Computed values

Calculations on Rb4BrClF2 (space group Imma) with r2SCAN+rVV10 shifted to the HSE06 gap yield a direct optical absorption onset E_onset at 1 μm⁻¹ of 5.97 eV, a calculated optical absorption onset relative to E_g of 0.21 eV, a direct optical absorption onset E_onset at 10 μm⁻¹ of 7.13 eV, a direct absorption coefficient at 589 nm of 0.00 per μm and an ideal PCE at 0.5 μm absorber thickness (direct transitions only) of 0.0 %.

With DFT-HSE06, we obtain for Mg4MnS5 (space group C2/m) a calculated bandgap of 3.45 eV.

Calculations on Ba2ZnNpO6 (space group Fm-3m) with DFT-HSE06 yield a calculated bandgap of 3.75 eV.

With DFT-r2SCAN, we obtain for ScZr9Al2 (space group P4/mmm) a 450 nm reflectance of 54 %, a 550 nm reflectance of 58 %, a 633 nm reflectance of 60 % and a 650 nm reflectance of 61 %.

Calculations on CaCu2Sn2 (space group C2/m) with DFT-r2SCAN yield a Fermi-level DOS including spin-orbit effects of 0.34 per eV per atom.

Calculations on Ca3Cu7Ga2 (space group R-3m) with DFT-r2SCAN yield a lightness in the CIE L*a*b* color space of 86, an a* coordinate in CIELAB color space of -2, a yellowness (b*) of 10 and a C*_ab of 10.

With r2SCAN+rVV10 shifted to the HSE06 gap, we obtain for Cs2CdTe2 (space group Ibam) a long-wavelength limit of the optical refractive index n_∞ of 2.19, an electronic dielectric constant of 4.78, a real part of the complex refractive index at 589 nm of 2.35, a birefringence Δn at long wavelengths of 0.103, a birefringence Δn at 589 nm of 0.131 and an Abbe number of 8.4.

With r2SCAN+U, we obtain for SrCoAsO6 (space group P312) an energy above the convex hull of 136 meV per atom and a ρ of 4.73 g cm⁻³.

With DFT-r2SCAN, we obtain for Y2CoPt3Si4 (space group P-4m2) an E_f of -1.08 eV atom⁻¹.

Calculations on LiInCr4S8 (space group F-43m) with DFT-r2SCAN yield a zz component of the Li electric-field-gradient tensor in its principal axis system of 0.00 ×10²¹ V/m², a zz component of the In electric-field-gradient tensor in its principal axis system of 0.00 ×10²¹ V/m², a zz component of the Cr electric-field-gradient tensor in its principal axis system of -1.18 ×10²¹ V/m², a η_Q(Cr) of 0.00, a magnitude of C_Q(Cr) of 4.30 MHz and a highest Cr NQR frequency of 2.15 MHz.

Calculations on BaAuO2 (space group C2/m) with DFT-r2SCAN yield an elastic constant C11 of 145 GPa, an elastic constant C12 of 63.4 GPa, an elastic constant C13 of 69.6 GPa, an elastic constant C22 of 136 GPa, an elastic constant C23 of 45.7 GPa and an elastic constant C33 of 113 GPa.

With r2SCAN+rVV10, we obtain for Cs3HgCd2Br9 (space group P-3m1) a zz component of the Cd electric-field-gradient tensor in its principal axis system of 0.082 ×10²¹ V/m² and a η_Q(Cd) of 0.00.